Q: What does MACE-MPA-0 (machine-learned potential) give for orthorhombic Ta₄NiAl₁₁ [C222]?
A: The ΔHf is -0.3 eV per atom.